When F added to a regular Ge-Ge bond near the nitridated GeO2/Ge(001) interface (z = 1.1 Å into Ge, with z = 0 at interface 2) is calculated with hybrid DFT (HSE06) (remark: one site in one model; the passivant doesn't stay bonded at the defect; this method missed its lab check), the Fermi energy relative to the Ge VBM at which charge states +1 and -1 are equally stable is 0.37 eV.
When interstitial hydrogen near the Al2O3/Ge(001) heterointerface (4.6 Å into the amorphous Al2O3 from interface 1, the upper (001) face of Ge against Al2O3, bonded to 1 O at charge +1, bonded to 2 Al at charge -1) is calculated with HISS (remark: one site in one model; one charge is only metastable; includes a wider rearrangement of the stack; the same calculation in HSE06 missed its lab check), the Fermi energy relative to the Ge VBM at which charge states +1 and -1 are equally stable is 2.27 eV.